Simulation summary

At the HISS level, GeO2/Ge(001) interface with a nearby oxygen vacancy (distance to interface 2 = 4.9 Å, in a-GeO2, Ge coordination number 2) (remark: one site in one model; shallow levels aren't counted) shows a stable charge with the Fermi level at the VBM of Ge of 1 e and a stable charge with the Fermi level at the CBM of Ge of -2 e.
According to a mean-field microkinetic model on r2SCAN+rVV10//rev-vdW-DF2 (worse than guessing on published processes), thermal ALD of Al3Ti on Al-terminated Al3Ti(110) from Ti(N(CH3)2)2Cl2, then Al(CH3)3 (doses: 10 Pa for 2 s then 100 Pa for 10 s, with 5 s purges) (remark: this model missed its lab check; growth from the precursor alone may be false; the model has no sink for the precursor's carbon, so any that stays limits growth; saturation is unsure, as dense layers rebuild the surface; no growth of Al3Ti, with solid TiC favoured; that may be false, as this functional puts deposition too far uphill; not yet steady) has a net Al growth per cycle (200 °C) of 0.017 atoms/nm² and a net Ti growth per cycle (200 °C) of 0.00 atoms/nm².